DFT (PBEsol) gives ordered IrIn₀.₅Ga₀.₅ in P4/mmm a density of states within about 0.2 eV of the Fermi energy of 0.319 states/eV per atom, a ⟨vF⟩ of 7.541 10⁵ m/s, a polycrystalline shear modulus in the Voigt-Reuss-Hill approximation of 79.42 GPa, an aggregate Young's modulus Y (VRH) of 212.5 GPa, an elastic tensor component C11 of 361.2 GPa and an elastic tensor component C12 of 118.5 GPa.